Computed values

We ran DD-RSH-CAM on a Ca substitutional on Si (Ca(Si)) in zinc-blende Ge0.5Si0.5 (F-43m, #216) and found that its nearest-neighbour Ca–Ge distance, charge state -2 is 2.77 Å and its off-centre displacement of the Ca atom at charge -2 is 1.15 Å.